Simulation summary

When a Na_Al center in sapphire (Al2O3) (charge +1, spin 3/2, about C3 symmetry, nucleus: O with 3 Al at 1.86 to 1.96 Å and 1 Na at 2.12 Å, with the most spin, mean of 3 alike) is calculated with hybrid DFT (HSE06) (remark: the ground state is unsure), the ¹⁷O Fermi contact term is -16.7 MHz, the A_dip(¹⁷O) (A∥ = A_iso + 2A_dip) is -33.6 MHz, the eQV_zz/h at the ¹⁷O nucleus is -10.4 MHz, the η is 0.22, the N↑ − N↓ in the atom's Voronoi cell is 0.618 electrons and the local s-channel spin population (PAW-sphere projection) is 0.011 electrons.
When Ba on Hf's site next to interstitial Li in monoclinic HfO2 (P21/c) (charge 0, spin 1/2, about C1 symmetry, nucleus: O with 3 Hf at 2.04 to 2.12 Å, 2.63 Å from the atom with the most spin) is calculated with DD-PBE0 on HSE06 geometries (remark: this charge is never the stable one), the ¹⁷O Fermi contact term is -7.05 MHz, the A_dip(¹⁷O) (A∥ = A_iso + 2A_dip) is -4.80 MHz, the eQV_zz/h at the ¹⁷O nucleus is -0.69 MHz and the N↑ − N↓ in the atom's Voronoi cell is 0.026 electrons.
When a Cr_Hf center in HfZrO4 (No. 7) (polar orthorhombic phase, Hf and Zr in alternate (001) planes, charge 0, spin 1, about C1 symmetry, nucleus: O with 1 Cr at 1.97 Å, 2 Zr at 2.15 to 2.28 Å and 1 Hf at 2.40 Å, 1.97 Å from the atom with the most spin) is calculated with hybrid DFT (HSE06), the ¹⁷O Fermi contact term is 4.46 MHz, the A_dip(¹⁷O) (A∥ = A_iso + 2A_dip) is 4.24 MHz, the eQV_zz/h at the ¹⁷O nucleus is -3.16 MHz, the η is 0.58, the N↑ − N↓ in the atom's Voronoi cell is -0.031 electrons and the local s-channel spin population (PAW-sphere projection) is -0.002 electrons.